orthorhombic TNSe by HSE06 + SOC -> intrinsic carrier density at 300 K 1.2e+20 cm⁻³, intrinsic carrier density at 600 K 2.1e+20 cm⁻³, intrinsic carrier density at 900 K 2.9e+20 cm⁻³
Re4Si7 (Cm) by HSE06 + SOC -> intrinsic carrier density at 300 K 5.7e+16 cm⁻³, intrinsic carrier density at 600 K 2.7e+18 cm⁻³, intrinsic carrier density at 900 K 1.4e+19 cm⁻³
Ga2Cu2Se3S (C2, monoclinic) by r2SCAN + SOC (remark: The undoped crystal's own electrons and holes change the coefficient by 10 μV/K or more up to 10¹⁸ per cm³ at 900 K, and the second set's often at heavier doping and lower temperature too. Those values hang on the gap, and on giving electrons and holes the same relaxation time. r2SCAN usually makes a gap too narrow. HSE06 gives these bands a gap of 1.51 eV) -> intrinsic carrier density at 600 K 1.4e+16 cm⁻³, intrinsic carrier density at 900 K 3.3e+17 cm⁻³
Mo3Te2Se2S2 (P3m1) by HSE06 + SOC -> intrinsic carrier density at 300 K 2.1e+20 cm⁻³, intrinsic carrier density at 600 K 2.5e+20 cm⁻³, intrinsic carrier density at 900 K 3e+20 cm⁻³
molybdenum diphosphide (MoP2) (Cmc21, orthorhombic) by r2SCAN + SOC (remark: The undoped crystal's own electrons and holes change the coefficient by 10 μV/K or more up to 10²¹ per cm³ at 300 K, up to 10²¹ at 600 K and up to 10²¹ at 900 K, and the second set's often at heavier doping and lower temperature too. Those values, of which some even have their sign reversed, hang on the overlap, and on giving electrons and holes the same relaxation time. r2SCAN can close a real gap. HSE06 gives these bands no gap) -> intrinsic carrier density at 300 K 1.2e+21 cm⁻³, intrinsic carrier density at 600 K 1.2e+21 cm⁻³, intrinsic carrier density at 900 K 1.3e+21 cm⁻³
BeHg3Te4 (P-43m, cubic) by r2SCAN + SOC (remark: The undoped crystal's own electrons and holes change the coefficient by 10 μV/K or more up to 10¹⁹ per cm³ at 600 K and up to 10¹⁹ at 900 K, and the second set's often at heavier doping and lower temperature too. Those values, of which some even have their sign reversed, hang on the gap, and on giving electrons and holes the same relaxation time. r2SCAN usually makes a gap too narrow. HSE06 gives these bands a gap of 0.63 eV) -> intrinsic carrier density at 300 K 8.7e+15 cm⁻³, intrinsic carrier density at 600 K 4.3e+17 cm⁻³, intrinsic carrier density at 900 K 2.2e+18 cm⁻³
AuP (Imma, orthorhombic) by r2SCAN + SOC (remark: The undoped crystal's own electrons and holes change the coefficient by 10 μV/K or more up to 10¹⁸ per cm³ at 600 K and up to 10¹⁹ at 900 K, and the second set's often at heavier doping and lower temperature too. Those values hang on the gap, and on giving electrons and holes the same relaxation time. r2SCAN usually makes a gap too narrow. HSE06 gives these bands a gap of 1.19 eV) -> intrinsic carrier density at 600 K 4.7e+16 cm⁻³, intrinsic carrier density at 900 K 1.1e+18 cm⁻³
AlBaGeF (P4/nmm, tetragonal) by r2SCAN + SOC (remark: The undoped crystal's own electrons and holes change the coefficient by 10 μV/K or more up to 10²⁰ per cm³ at 300 K, up to 10²¹ at 600 K and up to 10²¹ at 900 K, and the second set's often at heavier doping and lower temperature too. Those values hang on the overlap, and on giving electrons and holes the same relaxation time. r2SCAN can close a real gap. HSE06 gives these bands no gap) -> intrinsic carrier density at 300 K 1.2e+20 cm⁻³, intrinsic carrier density at 600 K 1.9e+20 cm⁻³, intrinsic carrier density at 900 K 2.5e+20 cm⁻³
BeCd3Te4 (I-42m, tetragonal) by HSE06 + SOC -> intrinsic carrier density at 900 K 2.4e+14 cm⁻³
Bi2DyO4Cl (P4/mmm, tetragonal) by r2SCAN + SOC -> intrinsic carrier density at 900 K 2.1e+15 cm⁻³
arsenopyrite-type RhP2 (P21/c) by r2SCAN + SOC (remark: The undoped crystal's own electrons and holes change the coefficient by 10 μV/K or more up to 10¹⁹ per cm³ at 600 K and up to 10¹⁹ at 900 K, and the second set's often at heavier doping and lower temperature too. Those values hang on the gap, and on giving electrons and holes the same relaxation time. r2SCAN usually makes a gap too narrow. HSE06 gives these bands a gap of 0.81 eV) -> intrinsic carrier density at 300 K 7.8e+15 cm⁻³, intrinsic carrier density at 600 K 2e+18 cm⁻³, intrinsic carrier density at 900 K 1.7e+19 cm⁻³
Ag2SrGeSeS3 (P1, triclinic) by r2SCAN + SOC (remark: The undoped crystal's own electrons and holes change the coefficient by 10 μV/K or more up to 10¹⁸ per cm³ at 900 K, and the second set's often at heavier doping and lower temperature too. Those values hang on the gap, and on giving electrons and holes the same relaxation time. r2SCAN usually makes a gap too narrow. HSE06 gives these bands a gap of 1.25 eV) -> intrinsic carrier density at 600 K 1.7e+16 cm⁻³, intrinsic carrier density at 900 K 3.7e+17 cm⁻³